When P_O (2-fold site) in Ti₂In₂O₇ [No. 12] (1/21 substitution) is calculated with HSE06 hybrid DFT, the calculated largest E_g near the Fermi energy is 2.216 eV, the calculated energy gap between occupied and unoccupied states is 2.216 eV, the net spin magnetisation per cell is 1 Bohr magnetons and the maximum local spin moment is 0.366 Bohr magnetons. When neutral V_La (next to 3 F) in La₂Se₂HF [No. 187] (24-site supercell) is calculated with r2SCAN meta-GGA (remark: doubtful: the moment doesn't fit the electron count, so bands are partly filled on this k-mesh), the calculated largest E_g near the Fermi energy is 2.623 eV and the calculated energy gap between occupied and unoccupied states is 0.000 eV. We ran DFT (PBEsol) on neutral V_O (site 1 of 3) in Al₂SnO₄ [No. 40] (42-site supercell) and found that its calculated largest E_g near the Fermi energy is 2.492 eV and its calculated energy gap between occupied and unoccupied states is 2.492 eV. We ran DSH on HgCd₃MgTe₅ [No. 160] and found that its calculated largest E_g near the Fermi energy is 1.439 eV and its calculated energy gap between occupied and unoccupied states is 1.439 eV.